Calculated properties

monoclinic HfO2, Ta_Hf center, charge 0, spin 1/2, about C1 symmetry / PBEsol on HSE06 geometries / net spin magnetization summed over all Hf sites: 0.15 electrons / net spin magnetization summed over all O sites: 0.29 electrons / net spin magnetization summed over all Ta sites: 0.56 electrons